[r²SCAN+rVV10] YCp3 adsorbed on hydroxylated α-Al2O3(0001), with 15.3 bridging OH per nm², coverage 0.73 per nm², intact: net Bader charge on the adsorbate = -0.01 e, vacuum level shift on adsorption = 0.42 eV
[PBEsol ΔSCF on HSE06 geometries] a-SiO₂ on a-InGaZnO₄ (model 2), O atom (bonded to 3 Si at 1.75 to 1.88 Å; 4.6 Å from the defect's centre; 4.8 Å into the amorphous SiO2 from the interface) at an O vacancy (charge +2; 4.4 Å into the amorphous SiO2 from the interface) in a stack (remark: atoms' shifts narrowly missed their lab check; one small model of the interface; not converged with the cell's size): core-level O 1s binding-energy shift (relative to the same atom without the defect) = 2.75 eV, initial-state part of the O 1s shift (relative to the same atom without the defect) = 3.26 eV, final-state (screening) part of the O 1s shift (relative to the same atom without the defect) = -0.51 eV
[DFT-LDA] zinc-blende-type AlN alloyed with Sb at a cation fraction of 16.7%, σ = 0, single SQS configuration, Al₄₀Sb₈N₄₈ (remark: not checked against measurements): lattice constant a = 4.466 Å
[PBEsol on rescaled r²SCAN geometries] Ru (ruthenium) (P6₃/mmc), freestanding NW (wire axis ∥ [10-10], D = 0.61 nm), periodic cell containing 10 atoms (remark: this method missed its lab check on elements' work functions): work function = 4.33 eV
[RPBE on rescaled rev-vdW-DF2 geometries] Sn in place of one Mo atom in the top plane of the stepped Mo(321) surface (remark: the same calculation in rev-vdW-DF2 missed its lab check on pure metals): substitution energy (Sn taken from solid α-Sn, Mo returned to solid Mo) = -1.80 eV, segregation energy (from the like site 4.0 Å deep, negative if this site is favored) = -2.62 eV
[harmonic transition-state theory on RPBE//rev-vdW-DF2] reaction CuH* + H* → Cu* + H2* on Al-terminated θ-CuAl2(001) (remark: the surface itself rearranges; the saddle is only one stage's, and another may be higher; DFT didn't follow the whole path): log10 of the backward rate constant in s⁻¹ (300 °C, per site at unit coverages) = 7.7
[r²SCAN ΔSCF on r²SCAN+rVV10 geometries] adsorbate-free W(110), Cl atom (in ClSi; bonded to Si) of reacted SiCl4 (split into ClSi (on W) and 3 × Cl (on W)), surface concentration Γ = 0.88 nm⁻² (remark: its lab check passed, but had no case like this; other products may be lower): core-level Cl 2p3/2 binding energy (from the Fermi level, calibrated to one measured line) = 199.16 eV
[r²SCAN+rVV10//rev-vdW-DF2] ring-C6 adsorbed on Al/Ni-terminated NiAl(110), ring-C6: a ring of bare carbon atoms (remark: the same calculation in rev-vdW-DF2 missed its lab check): formation energy (against CH4(g) and H2(g)) = 14.01 eV